r2SCAN+rVV10 with HSE06 band edges gives sulfur-site germanium (Ge(S)) in 1T-HfS2 (remark: a further charge may be stable) a most positive stable charge state of 4 e.
r2SCAN with HSE06 band edges gives oxygen-site sulfur (S(O)) in trigonal NbLiO3 (remark: a further charge may be stable) a most positive stable charge state of 6 e and a lowest stable charge state q of 0.00 e.
DD-RSH-CAM gives silicon-site gallium (Ga(Si)) in zinc-blende Ge0.5Si0.5 (remark: this method missed its lab check) a most positive stable charge state of 0.00 e and a lowest stable charge state q of -1 e.
r2SCAN with HSE06 band edges gives aluminum-site hafnium (Hf(Al)) in wurtzite AlN (P6_3mc, No. 186) (remark: a further charge may be stable; this method missed its lab check) a most positive stable charge state of 1 e and a lowest stable charge state q of 0.00 e.
HSE predicts that the oxygen interstitial (O(i)) in alpha-GeTe (R3m, No. 160) (remark: a further charge may be stable; a lower state may be missing; this method missed its lab check) has a most positive stable charge state of 0.00 e and a lowest stable charge state q of -2 e.
HSE predicts that copper-site strontium (Sr(Cu)) in Cu2O (Pn-3m, No. 224) (remark: a further charge may be stable; this method missed its lab check) has a most positive stable charge state of 1 e and a lowest stable charge state q of 0.00 e.
DD-RSH-CAM predicts that silicon-site phosphorus (P(Si)) in Si2CN4 (Aea2, No. 41) (remark: this method missed its lab check) has a most positive stable charge state of 1 e and a lowest stable charge state q of -1 e.
r2SCAN with HSE06 band edges gives hafnium-site germanium (Ge(Hf)) in ordered Hf0.5Zr0.5O2 (Cmmm, No. 65) a most positive stable charge state of 1 e and a lowest stable charge state q of -2 e.